We ran HSE06 on r²SCAN geometries on an In atom (neighbours O at 2.06, 2.09, 2.11, 2.20 and 2.35 Å; nearest metal Ga at 2.92 Å; 2.33 Å from the defect) at an O vacancy (charge +1; the missing O was bonded to 2 In and 1 Ga; nearest metals Ga at 1.3 Å, In at 2.3 Å, In at 3.0 Å, Zn at 3.1 Å and Zn at 3.6 Å) in a-InGaZnO4 model prepared by cooling at 270 K/ps (remark: not checked against measurements; a learned potential made the glass; it may ionize in a larger cell; this method's Ga and In couplings were 30 to 70% too small in two measured radicals; the isotropic part lacks core polarization; this form is never the stable one in HSE06) and found that its isotropic ¹¹⁵In HFCC is 399 MHz, its principal value of A(¹¹⁵In) with the smallest magnitude is 385 MHz, its ¹¹⁵In hyperfine interaction along the principal axis of second-strongest coupling is 385 MHz and its ¹¹⁵In A-tensor principal value (largest by absolute value) is 427 MHz.